Experiment gives Nb2O5 (amorphous) a band gap of 3.4 eV. Within WC, orthorhombic niobium pentoxide (Pmmn) is found to have a calculated electronic band gap of 2.16 eV.